First-principles data

Compound; Symmetry; Method; Remark; Mixing energy relative to Ga4Te2SeS and Al4Te2SeS in the P3m1 structure [meV per atom]
trigonal Ga3AlTe2SeS; No. 156; HSEsol; doubtful: it includes the strain energy of another functional's geometry; 14.71
trigonal GaAl3Te2SeS; No. 156; LDA; doubtful: it includes the strain energy of another functional's geometry; -22.92
trigonal Ga2Al2Te2SeS; No. 156; HSEsol; doubtful: it includes the strain energy of another functional's geometry; 30.79